- amorphous SiO2 with 4.1 OH per nm², dichlorobis(cyclopentadienyl)hafnium adsorbed on a full inhibitor layer of acetic acid (bound by AcOH + OH* → C2H3O2* + H2O; 3.4 per nm²), 1.45 nm² cell: transition-state theory on rev-vdW-DF2//r²SCAN+rVV10 (remark: not checked against measurements; one patch of a glass that a learned potential made; the slab has a lower form; with estimated vibrations) Arrhenius activation energy of molecular desorption at 250 °C 0.73 eV, log10 k_des (k_des in s⁻¹) for desorption of the intact molecule at 150 °C 8.9, log10 k_des (k_des in s⁻¹) for desorption of the intact molecule at 250 °C 10.6, log10 k_des (k_des in s⁻¹) for desorption of the intact molecule at 350 °C 11.7
- gaseous RuHCl2: ωB97M(2)//PBE0-D3(BJ) broken-symmetry (BS) doublet energy referenced to the quartet 60.1 kJ mol⁻¹
- pristine Mo(110), surface Mo atom (bonded to 10 Mo, and to O of the adsorbate; 0.1 Å above the adsorbate-free surface's top heavy atom; one of 2 alike) beside intact adsorbed tricarbonyl(1,3-cyclohexadiene)ruthenium, coverage 0.89 per nm²: RPBE ΔSCF on r²SCAN+rVV10 geometries (remark: its lab check passed, but had no case like this) Mo 3d5/2 core-electron binding energy (CEBE) from E_F on a scale anchored to one measured line 227.83 eV, Mo 3d5/2 core-level shift with respect to the substrate line -0.07 eV
- unsupported (010) nanosheet comprising 6 cationic layers of orthorhombic Pca21-Hf₀.₅Zr₀.₅O₂, polar axis c, Hf and Zr in alternate planes, with 2 × (O replaced by 2 F) on each face per 27 Å² cell: PBEsol on r²SCAN+rVV10 geometries (remark: not checked against measurements) total energy of the corresponding bulk phase relative to the bulk m-phase (P21/c) 55.2 meV per cation
- interstitial H₂ molecule in amorphous In-Ga-Zn oxide (In:Ga:Zn = 10:1:1): DD-PBE0 (remark: a learned potential made the glass; not checked against measurements) standard deviation across sites adjoining voids of the lowest barrier height ΔE‡ for one-step conversion of H₂ to M–H plus hydroxyl (net charge 0) 0.18 eV, site-to-site standard deviation of the lowest activation energy for a single H₂ hop (sites beside voids, charge 0) 0.23 eV
- amorphous 4:2:3 indium-gallium-zinc oxide, O atom (bonded to 2 In and 1 Ga; 3.27 Å from the defect) at an O vacancy (charge 0; the missing O was bonded to 2 In and 1 Ga; nearest metals Ga at 1.4 Å, In at 1.8 Å, In at 2.3 Å, Zn at 2.7 Å and Zn at 3.4 Å): DFT-r2SCAN (remark: not checked against measurements; a learned potential made the glass; with the core hole its sign may differ) O 1s XPS binding energy shift (initial-state approximation) referenced to the mean of all O sites in the defect-free film -0.16 eV, ΔE_B(O 1s, initial state) with respect to the same site in the defect-free cell 0.19 eV
- monoclinic P21/c Hf₀.₅Zr₀.₅O₂ with 3.12% cation-site Ca doping and 1.56% of O sites vacant for charge compensation, stress-free, one quasi-random Zr16Hf15CaO63 cell: DFT-PBEsol (remark: not checked against measurements) smallest pseudocubic lattice constant 5.127 Å, intermediate pseudocubic lattice parameter 5.194 Å, longest edge of the pseudocubic cell 5.299 Å
- tetragonal copper dialuminide [I4/mcm], Hᵢ migration: PBEsol on rescaled r²SCAN geometries (remark: not checked against measurements; in at least one functional the barrier is too small to resolve) migration barrier for 3D diffusion without ZPE correction 0.44 eV, migration energy E_m for three-dimensional diffusion including r2SCAN ZPE 0.36 eV
- a 4-atom W cluster on Ti(0001), lowest form found, unreacted with the surface: DFT-PBEsol (remark: the same calculation in r2SCAN+rVV10 missed its lab check; includes a change of the slab's own moment; the program warned about an electronic state; the slab's magnetism may be an artefact) E_b = [n E_adatom/slab − E_cluster/slab − (n − 1) E_slab]/n 0.90 eV
- Tl atom inserted into amorphous Pd₇₈Cu₆Si₁₆, relaxed from the largest voids, mean over sites: DFT-r2SCAN (remark: a learned potential made the glass) q_Bader(Tl) at the energy minimum 0.42 e, Bader volume of Tl at rest 18.1 Å3, local magnetic moment of Tl in the relaxed position 0.0 Bohr magnetons, shortest interatomic distance from Tl after relaxation 2.68 Å
- hexagonal lanthanum oxide [P3̄m1], C_O defect, in its lowest form at each charge: DFT-HSE06 (remark: the supercell may bias an open shell's anisotropy; not checked against measurements) P_min (q = -1, E_F at VBM), lowest principal value of the elastic dipole tensor P_ij (P > 0 for expansion) 6.4 eV, median eigenvalue of P_ij for q = -1 and E_F = E_v (positive = lattice expansion) 6.6 eV, highest principal component of the elastic dipole tensor, P_max (charge state -1, Fermi level at the valence band maximum, positive for expansion of the host) 6.6 eV
- unsupported (111) nanosheet comprising 5 cationic layers of orthorhombic Pca21-ZrO₂, polar axis c, with 4 × (O replaced by NH) on each face per 46 Å² cell: PBEsol on r²SCAN+rVV10 geometries (remark: not checked against measurements) total energy of the corresponding bulk phase relative to the bulk m-phase (P21/c) 52.3 meV per cation
- reaction Ni(PF3)4(g) + 2 SiH3Cl(g) → NiSi(s) + 4 PF3(g) + SiCl2(g) + 3 H2(g): RPBE//rev-vdW-DF2 (remark: this method missed its lab check, putting depositions too far uphill) reaction energy without zero-point or thermal corrections 1.80 eV, free energy change of the reaction at 200 °C, 1 bar of each gas -1.92 eV, free energy change of the reaction at 300 °C, 1 bar of each gas -2.61 eV, free energy change of the reaction at 400 °C, 1 bar of each gas -3.30 eV
- gas-phase dissociative ionization e⁻ + Nb(NtBu)(NEt2) → Nb(NtBu) + NEt2⁺ (rearranged) + 2 e⁻: ωB97M-V//ωB97X-D3(BJ) (remark: not checked against measurements; a ground state's spin is unsure) thermochemical onset at 0 K 8.40 eV
- a-Al₂O₃ (7.2 OH/nm²), reaction Mo(cht)(CO)3 → Mo(cht)(CO)2* + CO (Mo(cht)(CO)3 = tricarbonyl(cycloheptatriene)molybdenum), 1.11 nm² cell, gas at 10 Pa: transition-state theory on optB88-vdW//r²SCAN+rVV10 (remark: not checked against measurements; one patch of a glass that a learned potential made; the slab has a lower form) Arrhenius activation energy for desorption of the gaseous product at 250 °C 0.25 eV, log10 of the rate coefficient for desorption of the gaseous product in s⁻¹ at 250 °C 11.9
- CF adsorbed on Ir(111), with a quarter layer of O in fcc hollows (2×2), coverage 0.98 per nm², reacted: split into CO (with O from the surface, on Ir) and F (on Ir), 1 C-F bond opened: r²SCAN+rVV10 (remark: not checked against measurements; other products may be lower) reactive adsorption energy from the gas (negative if exothermic) -6.25 eV
- gas-phase reaction NbCp(CO)4 → Nb(CO)4 + Cp: rev-vdW-DF2//PBE0-D3(BJ) (remark: not checked against measurements) reaction enthalpy Δ_rH at T = 298 K 445.4 kJ mol⁻¹
- gaseous GaMeBr2, name: dibromo(methyl)gallium: PBE0-D3(BJ)//ωB97X-D3(BJ) (remark: not checked against measurements) adiabatic IP 9.64 eV, adiabatic electron affinity (AEA) 1.28 eV, anion vertical electron detachment energy (VEDE) 2.41 eV
- the gas-phase dissociative ionization e⁻ + Ir(Me-amd)(CO) → Ir(Me-amd)⁺ + CO + 2 e⁻, Me-amd: N,N'-dimethylacetamidinato: ωB97M-V//ωB97X-D3(BJ) (remark: not checked against measurements; far from the other functionals) thermochemical onset at 0 K 9.01 eV
- amorphous 5:1:3 indium-gallium-zinc oxide, In atom (neighbours O at 2.12, 2.15, 2.16, 2.21 and 2.31 Å; H at 1.88 Å; nearest metal In at 3.02 Å; 1.88 Å from the defect) at an O vacancy holding two H (charge 0; as two H on metals; the missing O was bonded to 3 In and 1 Zn; nearest metals In at 1.9 Å, In at 2.5 Å, In at 2.5 Å, Zn at 2.6 Å and In at 3.6 Å): DFT-r2SCAN (remark: such values missed their lab check, which had only other elements; a learned potential made the glass) ¹¹⁵In quadrupolar coupling constant C_Q 182 MHz, EFG asymmetry parameter η 0.34
- rutile-phase TiO₂, (100) film strained 25% of the way to the lattice of IrO2, space group P42/mnm: r²SCAN+rVV10 (remark: not checked against measurements; its symmetry isn't settled) average length of the bonds to titanium 1.961 Å, minimum bond length around Ti 1.959 Å, effective co-ordination number of titanium 6, largest Ti displacement magnitude u_max from ideal positions 0.00 Å, largest O displacement magnitude u_max from ideal positions 0.00 Å
- 180° domain wall parallel to (112̄0) in Al₀.₆₆₇Sc₀.₃₃₃N (wurtzite, P6_3mc), the armchair inversion boundary, one random arrangement of 240 sites: PBEsol on r²SCAN+rVV10 geometries (remark: not checked against measurements) wall energy 205 mJ/m², mean E_b for domain wall motion by one step, wall kept flat 141 mJ/m²
- InGaZnO₄ (amorphous), random atom, defect-free: LAK ΔSCF on r²SCAN geometries (remark: not checked against measurements; a learned potential made the glass) Ga 2p ⟨ΔE_b⟩ over 16 sites (zero at the mean Ga binding energy of the film without defects) 0.06 eV, shift in Ga 2p core-electron binding energy (ΔCEBE) from the Ga average of the film without defects, minimum of 16 sites -0.28 eV, highest Ga 2p core-level shift among 16 sites, relative to the mean Ga 2p binding energy of the defect-free film 0.64 eV, site-to-site variation (1σ) in the Ga 2p core-level shift across 16 sites 0.26 eV, Ga 2p core-level shift (CLS) averaged over the 8 sites with 4 O as bonded neighbours and referenced to the mean Ga binding energy in the defect-free film 0.06 eV, Ga 2p core-level shift (CLS) averaged over the 7 sites with 5 O as bonded neighbours and referenced to the mean Ga binding energy in the defect-free film 0.04 eV
- interstitial N at the coincidence interface of Si-terminated CoSi2(111) with N-terminated wurtzite AlN(000-1), one solute atom per 1.10 nm², matched at 9:13 surface cells, rotated by 13.9°, AlN strained by 0.7% and 0.7%: RPBE (remark: the same calculation in r2SCAN missed its lab check; an idealized interface, with no sites tried inside the AlN; the conductor would break within itself first; includes a transfer of charge that parted faces wouldn't have) Rice-Wang embrittlement energy per solute atom, signed negative for embrittlers and positive for cohesion enhancers, solute ending up on the AlN fracture surface -0.49 eV
- cubic perovskite strontium titanate, Si_Sr defect: DD-RSH-CAM (remark: the perfect host is probably unstable at 0 K) d_min(Si–O), q = +2 1.63 Å, off-center displacement of Si (charge state +2) 1.35 Å, d_min(Si–O), q = 0 1.80 Å, off-center displacement of Si (charge state 0) 0.97 Å
- trigonal ditantalum nitride [P3̄m1]: DFT-PBEsol (remark: not checked against measurements) (ρ₀λ)_a, constant mean free path 11.5 ×10⁻¹⁶ Ω m², (ρ₀λ)_c, constant mean free path 8.18 ×10⁻¹⁶ Ω m², (ρ₀λ)_avg, average over transport directions, constant mean free path 10.1 ×10⁻¹⁶ Ω m²
- dissociation of ClCO into CO and Cl in the gas phase: PBE0-D3(BJ)//ωB97X-D3(BJ) (remark: not checked against measurements) D_0 0.68 eV
- an O vacancy with added N near the interface of amorphous Al2O3 on amorphous InGaZn4O7, 1.9 Å into the amorphous Al2O3 from interface 1: DFT-HSE06 (remark: one site in one model; a metastable level; includes a wider rearrangement of the stack; its depth differs with its charge; this method missed its lab check) thermodynamic charge-state transition energy (+3/+2) measured from the valence band top of amorphous InGaZn₄O₇ 2.28 eV, thermodynamic charge-state transition energy (+2/+1) measured from the valence band top of amorphous InGaZn₄O₇ 1.55 eV
- Zn atom inserted into amorphous Al₂O₃, charge +2, mean over cells' lowest sites: DFT-r2SCAN (remark: this method missed its lab check; a learned potential made the glass) nearest-neighbor distance of Zn 1.91 Å
- Al(N(CH₃)₂)3F* decomposition to Al(N(CH₃)₂)3* + F* on the Al termination of RuAl(100): optB88-vdW//rev-vdW-DF2 (remark: the same calculation in rev-vdW-DF2 missed its lab check) energy barrier for the surface reaction from the adsorbed initial state 0.54 eV
- non-crystalline Ga-Zn oxide of metal composition Ga:Zn = 5:1, O atom (neighbours Ga at 1.86 Å (which has 3 O), Ga at 1.86 Å (5 O), Ga at 2.00 Å (6 O); 2.69 Å from the defect) at an O vacancy (charge +1; the missing O was bonded to 3 Ga; nearest metals Ga at 1.7 Å, Ga at 1.9 Å, Ga at 2.1 Å, Ga at 2.8 Å and Zn at 3.1 Å): LAK on r²SCAN geometries (remark: a learned potential made the glass; this form is never the stable one in HSE06) atomic s spin population ρ_s in the PAW sphere 0.006 electrons, on-site p spin magnetisation within the PAW radius 0.036 electrons
- B-doped silica glass with B/Si = 4/15 (simulated as Si₃₀B₈O₇₂), reaction B-O + NH3 → B-NH2 + H-O of one molecule with one B-O bond, at one 1.36 Å bond picked as typical, with the attacked B bonded to 3 O, and the leaving O to 1 B and 1 Si at an angle of 125° to the bond: r²SCAN+rVV10 (remark: not checked against measurements; the glass is a bond-switching model) energy of the pre-reaction complex relative to the gas-phase molecule and the bare glass -0.90 eV